{"compound": "ordered Ba0.5Sr0.5SeO3", "space_group": "R-3", "system": "neutral H at an interstitial site, 30-atom host supercell", "method": "DFT-PBEsol", "remark": "doubtful: differences from other cells or methods may come from unequal k-meshes, smearings or other settings", "maximum atom-resolved spin moment [Bohr magnetons]": 0.158}
{"compound": "FePd8", "space_group": "I4/mmm", "system": "neutral O interstitial, 27-atom cell", "method": "HSEsol", "maximum atom-resolved spin moment [Bohr magnetons]": 3.846}
{"compound": "Cs2CO3", "space_group": "P21/c", "system": "neutral Cs vacancy defect (12-fold site), 24-atom host supercell", "method": "DFT-r2SCAN", "maximum atom-resolved spin moment [Bohr magnetons]": 0.076}
{"compound": "MnAg3Se4", "space_group": "I-42m", "method": "DFT-HSE06", "maximum atom-resolved spin moment [Bohr magnetons]": 3.879}
{"compound": "V2SnO6", "space_group": "P-31m", "system": "(11-20) surface plane, d_slab = 4.9 Å", "method": "DFT-r2SCAN", "maximum atom-resolved spin moment [Bohr magnetons]": 0.000}
{"compound": "orthorhombic perovskite LaMnO3", "measured": "ordered moment = 3.87 μB (orthorhombic, for Mn)", "method": "BEEF-vdW", "maximum atom-resolved spin moment [Bohr magnetons]": 3.661}
{"compound": "CaWO4", "space_group": "I41/amd", "system": "F substituting for O, sublattice concentration 1/24", "method": "DFT-HSE06", "remark": "doubtful: two programs disagree under PBEsol", "maximum atom-resolved spin moment [Bohr magnetons]": 0.328}
{"compound": "Rb2MnHgCl6", "space_group": "R-3", "system": "(11-20) surface plane, d_slab = 10.9 Å", "method": "DFT-PBEsol", "remark": "not the ground state", "maximum atom-resolved spin moment [Bohr magnetons]": 4.282}
{"compound": "KGeVCl6", "space_group": "P312", "system": "(11-20) surface plane, d_slab = 6.5 Å", "method": "r2SCAN+rVV10", "remark": "doubtful: the result may have an error that comes from the set-up or the analysis", "maximum atom-resolved spin moment [Bohr magnetons]": 1.757}
{"compound": "TiCr2Te6", "space_group": "C2/m", "method": "DFT-HSE06", "maximum atom-resolved spin moment [Bohr magnetons]": 3.324}
{"compound": "Y3MoO6", "space_group": "R-3", "method": "LAK", "maximum atom-resolved spin moment [Bohr magnetons]": 2.491}
{"compound": "ordered In0.625Al0.375P0.875As0.125", "space_group": "R3m", "system": "neutral In vacancy defect (site 2 of 5), 64-atom host supercell", "method": "DFT-PBEsol", "maximum atom-resolved spin moment [Bohr magnetons]": 0.352}
{"compound": "Ti2VO6", "space_group": "Pnnm", "system": "(001) surface plane, d_slab = 12.4 Å", "method": "DFT-HSE06", "maximum atom-resolved spin moment [Bohr magnetons]": 0.816}
{"compound": "Fe2Pt3Ni3", "space_group": "F222", "system": "neutral Pt vacancy defect (next to 4 Fe, 6 Ni and 2 Pt), 32-atom host supercell", "method": "DFT-HSE06", "maximum atom-resolved spin moment [Bohr magnetons]": 3.659}
{"compound": "NpOI", "space_group": "P4/nmm", "system": "atomically thin sheet, 2-layer", "method": "sX-LDA", "maximum atom-resolved spin moment [Bohr magnetons]": 3.991}
{"compound": "NiNbO4", "space_group": "I41md", "method": "SOGGA11", "maximum atom-resolved spin moment [Bohr magnetons]": 0.778}
{"compound": "perovskite YRuO3", "system": "(001) surface plane, d_slab = 5.1 Å", "method": "DFT-r2SCAN", "remark": "doubtful", "maximum atom-resolved spin moment [Bohr magnetons]": 1.818}
{"compound": "Cs2NaCoF6", "space_group": "R-3m", "system": "Ca substituting for Na, sublattice concentration 1/4", "method": "DFT-r2SCAN", "remark": "doubtful: the run may have ended in a false, metastable or unconverged electronic or spin state", "maximum atom-resolved spin moment [Bohr magnetons]": 3.185}
{"compound": "MnBiS2Cl", "space_group": "Pnma", "system": "(010) surface plane, d_slab = 3.8 Å", "method": "DFT (LDA)", "remark": "not the ground state", "maximum atom-resolved spin moment [Bohr magnetons]": 4.478}
{"compound": "ScAgH4Cr2O10", "space_group": "P-1", "system": "neutral H self-interstitial, 36-atom host supercell", "method": "r2SCAN+rVV10", "remark": "doubtful: differences from other cells or methods may come from unequal k-meshes, smearings or other settings", "maximum atom-resolved spin moment [Bohr magnetons]": 0.804}
{"compound": "Ti3InN", "space_group": "R-3m", "system": "S substituting for N, sublattice concentration 1/7", "method": "r2SCAN+rVV10", "maximum atom-resolved spin moment [Bohr magnetons]": 0.396}
{"compound": "SrCuMnSe3", "space_group": "P21/m", "system": "(010) surface plane, d_slab = 5.9 Å", "method": "HISS", "maximum atom-resolved spin moment [Bohr magnetons]": 4.285}
{"compound": "melilite-type Be2Nd2SiO7", "method": "DFT-r2SCAN", "maximum atom-resolved spin moment [Bohr magnetons]": 2.680}
{"compound": "Ti3Pd4In2", "space_group": "P-3m1", "system": "(0001) surface plane, d_slab = 8.5 Å", "method": "PBEsol+SOC", "remark": "doubtful", "maximum atom-resolved spin moment [Bohr magnetons]": 0.000}
{"compound": "NiPt", "system": "(001)-oriented slab, thickness ≈ 8 Å, Ru substituted for the outermost Ni", "method": "DFT (LDA)", "maximum atom-resolved spin moment [Bohr magnetons]": 0.000}
{"compound": "K2MnCl4Br2", "space_group": "I4/mmm", "method": "DFT-r2SCAN", "maximum atom-resolved spin moment [Bohr magnetons]": 3.116}
{"compound": "Li6LaCeBi4", "space_group": "C2/m", "method": "DFT-r2SCAN", "maximum atom-resolved spin moment [Bohr magnetons]": 1.026}
{"compound": "Cs2LiCoC6N6", "space_group": "Fm-3m", "system": "neutral C self-interstitial, 32-atom host supercell", "method": "DFT-PBEsol", "remark": "doubtful: two programs disagree under PBEsol", "maximum atom-resolved spin moment [Bohr magnetons]": 1.334}
{"compound": "Na2UI6", "space_group": "R-3", "system": "sheet, 1 layer", "method": "rVV10", "maximum atom-resolved spin moment [Bohr magnetons]": 2.054}
{"compound": "Ag3MnF7", "space_group": "Cm", "system": "(010) surface, 10.6 Å film", "method": "HSE03", "maximum atom-resolved spin moment [Bohr magnetons]": 2.698}
{"compound": "NaLiMnBr2Cl2", "space_group": "Pm", "method": "HLE16", "maximum atom-resolved spin moment [Bohr magnetons]": 4.655}
{"compound": "YCr2O6", "space_group": "P-31m", "system": "(11-20) surface plane, d_slab = 9.8 Å", "method": "DFT-HSE06", "maximum atom-resolved spin moment [Bohr magnetons]": 1.802}